NpNi2Ge2 (I4/mmm): calculated and measured properties

Lattice constant c. Calculations give 9.821 Å with PBEsol. Experiment gives 9.556 Å (ThCr2Si2 type).